When Ru(CH2CHCHCH2)(PhEt) adsorbed on Ru(10-15) precovered with 5.9 NH per nm² (1.69 nm² cell, PhEt: ethylbenzene) is calculated with rev-vdW-DF2 (remark: the layer rearranges into a higher form than its reference, and a lower one may exist; the search may have missed a lower arrangement of the layer), the nearest-neighbour distance from adsorbate Ru to surface Ru is 2.54 angstrom, the shortest interfacial C–Ru bond, adsorbate C to surface Ru is 2.17 angstrom, the longest C–C bond in the adsorbed species is 1.54 angstrom and the d_max(Ru-C) within the adsorbate is 2.47 angstrom.